[r2SCAN+U] monoclinic indium plutonium fluoride InPu2F8 in Cm: electric field gradient Vzz at In = -1.06 ×10²¹ V/m², electric field gradient asymmetry η at the indium nucleus = 0.66, unsigned quadrupole coupling constant (QCC) of In = 19.8 MHz, highest-frequency In NQR line = 3.19 MHz
[r²SCAN] tetragonal intermetallic Mg2RhIr2Zn5 in P4/mbm: Rh 4d PDOS at EF (states/eV/Rh atom) = 0.65, Ir 5d PDOS at EF (states/eV/Ir atom) = 0.38, Zn 3d PDOS at EF (states/eV/Zn atom) = 0.009
[r²SCAN] Ca5Ag2Sn5 in C2/m: σ_abs/V for a small spherical nanoparticle in water at λ = 400–700 nm = 14 μm²/μm³, σ_abs/V for a small spherical nanoparticle in water at λ = 700–1350 nm = 8.3 μm²/μm³
[r²SCAN] hexagonal intermetallic BaPt3Ag2 in P6/mmm: CIE 1976 lightness = 80, CIELAB a* = 0.00, b* coordinate in CIELAB colour space = 3, CIELAB chroma C* = 3
[r²SCAN] hexagonal La2Pd2AsP in P-6m2: σ_abs/V for a small spherical nanoparticle in water at λ = 400–700 nm = 13 μm²/μm³, σ_abs/V for a small spherical nanoparticle in water at λ = 700–1350 nm = 1.7 μm²/μm³
[r2SCAN+rVV10] Ca4Au2Bi5 in P2/m: density of states at the Fermi level with spin-orbit coupling = 0.37 per eV per atom
[r2SCAN+U shifted to the HSE06 gap] double perovskite Ca2FeWO6 in P21/c: refractive index at 589 nm at 47° to the c axis = 2.27, real part of the refractive index at 589 nm with the electric field 11° off the a axis = 2.40, refractive index n along [010] at λ = 589 nm = 2.46
[r²SCAN] cubic intermetallic PrAg2In in Fm-3m: real relative permittivity (n² − k²) at 633 nm = 0.84, imaginary part of the dielectric function at 633 nm = 24